First-principles data

ReWS3Te (P3m1, no. 156) by PBE+D3(BJ) -> density of states within about 0.2 eV of the Fermi level 0.456 states/eV per atom
HfSTe (P-6m2) by PBE+D3(BJ) -> density of states within about 0.2 eV of the Fermi level 0.503 states/eV per atom
ordered CrP0.5Sb0.5 (P-6m2, no. 187) by LDA (remark: not the ground state) -> density of states within about 0.2 eV of the Fermi level 0.792 states/eV per atom, mean Fermi velocity 2.716 10⁵ m/s, spin polarisation near the Fermi level 15.57 %, largest spin moment on one atom 2.605 μB
CrMo3N4 (P-3m1, no. 164), -1.6% [1-100] uniaxial strain by r2SCAN -> density of states within about 0.2 eV of the Fermi level 0.565 states/eV per atom, energy relative to the unstrained cell 3.901 meV/atom, uniaxial stress, positive in tension -8.365 GPa
ordered Hf0.5Zr0.5N (P4/mmm, no. 123) by rev-vdW-DF2 -> density of states within about 0.2 eV of the Fermi level 0.306 states/eV per atom, mean Fermi velocity 10.23 10⁵ m/s
CdOsBa2C6 (Fm-3m, no. 225) by PBE -> density of states within about 0.2 eV of the Fermi level 0.594 states/eV per atom
PtVTe4 (P2/m, no. 10), +2% biaxial (001) strain at constant perpendicular cell length by LDA -> density of states within about 0.2 eV of the Fermi level 0.704 states/eV per atom, spin polarisation near the Fermi level 55.47 %, largest spin moment on one atom 1.639 μB
lanthanum tristannide (LaSn3) (Pm-3m, no. 221), same cell size and shape as LaPb3 by r2SCAN (remark: doubtful) -> density of states within about 0.2 eV of the Fermi level 0.573 states/eV per atom, mean Fermi velocity 6.049 10⁵ m/s
ordered Ta0.5Nb0.5N (Pmmn, no. 59), under an applied pressure of 2.5 GPa by PBE -> density of states within about 0.2 eV of the Fermi level 0.424 states/eV per atom
gold (Au), under biaxial strain of -0.75% in the (001) plane by r2SCAN -> density of states within about 0.2 eV of the Fermi level 0.271 states/eV per atom, mean Fermi velocity 14.25 10⁵ m/s, energy relative to the unstrained cell 0.462 meV/atom, mean in-plane stress, positive in tension -0.477 GPa
Pt2ThSi2 (I4/mmm, no. 139), -3.6% biaxial (100) strain at constant perpendicular cell length by LAK -> density of states within about 0.2 eV of the Fermi level 0.412 states/eV per atom
BaGe (Cmcm) by PBEsol -> density of states within about 0.2 eV of the Fermi level 0.354 states/eV per atom
InAg (P-6m2, no. 187), under biaxial strain of +1.5% in the (0001) plane by WC+SOC -> density of states within about 0.2 eV of the Fermi level 0.298 states/eV per atom, mean Fermi velocity 11.24 10⁵ m/s
NbMoN2 (P-6m2), -2% biaxial strain in the (0001) plane by r2SCAN -> density of states within about 0.2 eV of the Fermi level 0.513 states/eV per atom, mean Fermi velocity 3.606 10⁵ m/s, energy relative to the unstrained cell 19.30 meV/atom, mean in-plane stress, positive in tension -14.72 GPa
CoRu (Pm, no. 6), under biaxial strain of +1.5% in the (001) plane by AM05 -> density of states within about 0.2 eV of the Fermi level 1.402 states/eV per atom, spin polarisation near the Fermi level -10.96 %, largest spin moment on one atom 1.474 μB
WTaSe3Te (P3m1) by PBE -> density of states within about 0.2 eV of the Fermi level 0.477 states/eV per atom